| crystal | space group | system | method | remark | isotropic HFCC of ²⁹Si [MHz] | axial component b of the ²⁹Si hyperfine tensor (A∥ = a + 2b) [MHz] |
|---|---|---|---|---|---|---|
| 4H-SiC | - | carbon-on-silicon antisite defect adjacent to vanadium at the silicon position, 4H polytype, charge -1, spin 1, on the quasi-cubic site of Si and the quasi-cubic site of Si, about C1 symmetry, nucleus: Si with 4 C at 1.85 to 1.91 Å, 3.17 Å from the atom with the most spin | PBEsol on HSE06 geometries | the isotropic part lacks core polarization | -18.7 | -0.75 |
| zinc-blende Si0.5Ge0.5 | - | Cr_{Si} defect, an ordered alloy, charge -1, spin 3/2, about C3v symmetry, nucleus: Si with 4 Ge at 2.40 to 2.41 Å, 3.91 Å from the atom with the most spin, mean of 6 alike | HSE06 | may be spin-contaminated; the isotropic part lacks core polarization | -3.41 | 0.41 |
| diamond cubic Si | Fd-3m | Bi on Si's site next to a vacancy of Si, charge +1, spin 1, about Cs symmetry, nucleus: Si with 3 Si at 2.34 to 2.35 Å, with the most spin, mean of 2 alike | DD-PBE0 on HSE06 geometries | the ground state is unsure; the isotropic part lacks core polarization | -104 | -21.0 |
| beta-Si3N4 | P63/m, No. 176 | Se_{N} defect, charge -2, spin 1/2, on the N site with 3 Si at a mean 1.74 Å, about C1 symmetry, nucleus: Si with 3 N at 1.79 to 1.86 Å, 1 Se at 2.36 Å and 1 Si at 2.45 Å, 2.99 Å from the atom with the most spin | HSE06 | this charge is never the stable one; the isotropic part lacks core polarization | -126 | -10.0 |
| sinoite (Si2N2O) | - | (C_{N} + N_{O}) complex, charge +1, spin 1/2, about C1 symmetry, nucleus: Si with 1 O at 1.64 Å, 2 N at 1.70 to 1.71 Å and 1 C at 2.02 Å, 3.15 Å from the atom with the most spin | DD-PBE0 on HSE06 geometries | the isotropic part lacks core polarization | -71.5 | -10.3 |